{"formula": "hydroxylated anatase TiO2(001), with 4.7 terminal OH per nm², after replacing 0.8 OH per nm² by Cl", "case": "1.28 nm² surface cell", "xc": "HSE06//r2SCAN+rVV10", "remark": "a rebuilt layer, which a real surface needn't reach", "highest occupied level of the slab's upper half (relative to vacuum) [eV]": -8.97, "lowest unoccupied level of the slab's upper half (relative to vacuum) [eV]": -5.08}
{"formula": "monoclinic HfO2", "sg": "P21/c", "case": "Zr on Hf's site, neutral", "xc": "HSE", "distance from Zr to O (the nearest O) [Å]": 2.04, "stretching force constant between Zr and O (the nearest O) [eV/Å²]": 7.1, "distance from Zr to O (the 2nd nearest O) [Å]": 2.05, "stretching force constant between Zr and O (the 2nd nearest O) [eV/Å²]": 6.3, "distance from Zr to O (the 3rd to 4th nearest O) [Å]": 2.14, "stretching force constant between Zr and O (the 3rd to 4th nearest O) [eV/Å²]": 3.9}
{"formula": "surface step MoO(OH)Cl2* + H* → MoOCl2* + H2O* on the (321) face of molybdenum", "xc": "harmonic transition-state theory on rev-vdW-DF2", "remark": "this method missed its lab check on barriers; only an estimate, as no saddle converged; further bonds break past the saddle", "log10 of the forward rate constant in s⁻¹ (200 °C, per site at unit coverages)": -4.8, "log10 of the forward rate constant in s⁻¹ (300 °C, per site at unit coverages)": -1.5, "log10 of the forward rate constant in s⁻¹ (400 °C, per site at unit coverages)": 0.9, "log10 of the backward rate constant in s⁻¹ (300 °C, per site at unit coverages)": 9.6}
{"formula": "reduced-density amorphous InGaZnO4 (ρ = 4.75 g cm⁻³)", "case": "Ga atom (bonded to 5 O; 3.51 Å from the defect) at an O vacancy (charge 0; the missing O was bonded to 1 In, 1 Ga and 2 Zn; nearest metals Zn at 2.1 Å, Ga at 2.2 Å, In at 2.3 Å, Zn at 2.4 Å and Zn at 3.0 Å)", "xc": "r²SCAN", "remark": "such values missed their lab check; a learned potential made the glass", "quadrupole coupling C_Q of ⁷¹Ga [MHz]": 16.8, "field-gradient asymmetry η": 0.12}
{"formula": "alpha-quartz silica", "case": "fluorine substitutional on oxygen next to interstitial fluorine, charge -1, spin 1/2, about C1 symmetry, nucleus: F with 1 Si at 1.74 Å, part of the defect, 2.19 Å from the atom with the most spin", "xc": "HSE", "remark": "this charge is never the stable one; in a test radical the isotropic part was over 25% off the all-electron value", "isotropic ¹⁹F hyperfine coupling a [MHz]": 526, "axial ¹⁹F hyperfine coupling b (A∥ = a + 2b) [MHz]": 165}
{"formula": "a Ge dangling bond (backed by two Si and one Ge) near the interface of SiO2 on relaxed Si0.5Ge0.5(001)", "case": "0.9 Å into the Si0.5Ge0.5 from interface 1, total charge 0, reaction: Ge• + HF → Ge-F + H", "xc": "HISS", "remark": "one path at one site in one model; the released atom ends up bonded, not free; the products have a lower arrangement; not checked against measurements", "reverse barrier [eV]": 1.05, "reaction energy (final less initial state) [eV]": 0.48}
{"formula": "isolated C⁰–S⁰ atom pair", "case": "lowest-energy state found, zero impact parameter, as a function of c.m. collision energy", "xc": "scalar-relativistic Hartree-Fock", "remark": "not checked against measurements", "distance of closest approach (at 1 eV) [Å]": 1.208, "distance of closest approach (at 3 eV) [Å]": 1.169, "distance of closest approach (at 10 eV) [Å]": 1.077, "distance of closest approach (at 30 eV) [Å]": 0.937, "distance of closest approach (at 100 eV) [Å]": 0.718, "distance of closest approach (at 300 eV) [Å]": 0.4849}
{"formula": "gaseous InHI", "case": "name: hydridoiodoindium", "xc": "ωB97M-V//ωB97X-D3(BJ)", "In 5p share of the extra electron's orbital in the relaxed anion [%]": 34, "In 5s share of the extra electron's orbital in the relaxed anion [%]": 29, "H 1s share of the extra electron's orbital in the relaxed anion [%]": 19, "I 5p share of the extra electron's orbital in the relaxed anion [%]": 14, "root-mean-square radius of the extra electron's orbital in the relaxed anion [Å]": 2.2}
{"formula": "Mo in hcp Ru at the symmetric tilt grain boundary with boundary plane (10-12) and rotation axis [1-210]", "case": "Γ = 1/0.69 atoms/nm²", "xc": "RPBE", "remark": "only its sign in r2SCAN was checked against measurements", "Rice-Wang change in the work of separation per solute atom (negative if embrittling) (solute at its most stable site on either fracture surface) [eV]": -0.10}
{"formula": "reaction AlCpI2* → AlI2* + (Cp)* on Al/Rh-terminated RhAl(110)", "xc": "harmonic transition-state theory on r2SCAN+rVV10//rev-vdW-DF2", "remark": "the same calculation in rev-vdW-DF2 missed its lab check on barriers; a pose with a barely broken bond is lower; close to its periodic image, so may depend on the cell's size; the barrier may be far too high, as the path may not begin at the reactant's lowest pose; only an estimate, as no saddle converged", "log10 of the backward rate constant in s⁻¹ (300 °C, per site at unit coverages)": 2.4}
{"formula": "SiH2 on clean Co(0001)", "case": "molecular adsorbate, areal density 1.19 nm⁻²", "xc": "r2SCAN+rVV10", "shortest bond from adsorbate Si to surface Co [Å]": 2.21, "shortest bond from adsorbate H to surface Co [Å]": 1.60, "largest change in Si-H bond length on adsorption [Å]": 0.196}
{"formula": "the second transition state in the aqueous cleavage of the Si-N bond of Si(NH2)2F-NH2 (a cluster model of silicon nitride) by OH⁻", "case": "3 further explicit waters, etchant at 1 mol/L, associative path; at this point: H transfer", "xc": "ωB97M-V/SMD//B3LYP-D4", "Si-N Wiberg bond order (bond to the leaving group)": 0.74, "intrinsic atomic orbital charge on the central Si [e]": 1.79, "intrinsic atomic orbital charge on the leaving N [e]": -1.01}